Be replacing Ga next to F replacing O in β-gallium oxide (space group C2/m, no. 12) (ground-state structure at each charge state q) was studied in r2SCAN (remark: one charge would lose its carrier to a band; not checked against measurements), where its (0/1+) charge transition level above the VBM equals -0.19 eV, its linear pressure coefficient of ε(+1/0) − E_VBM equals -3 meV/GPa and its pressure derivative of the (+1/0) level depth below the conduction-band minimum equals 48 meV/GPa. Mn replacing Zr in ordered Hf0.5Zr0.5O2 (space group P-1, no. 2) (ordered phase of the alloy) was studied in r²SCAN with HSE06 band edges (remark: less sure for a partly filled d or f shell; the host's gap may be too narrow; this method missed its lab check), where its (0/1+) charge transition level above the VBM equals 0.63 eV, its (0/1+) charge transition level below the CBM equals 4.75 eV, its (1-/0) charge transition level above the VBM equals 2.36 eV, its (1-/0) charge transition level below the CBM equals 3.02 eV, its (2-/1-) charge transition level above the VBM equals 3.01 eV and its (2-/1-) charge transition level below the CBM equals 2.37 eV.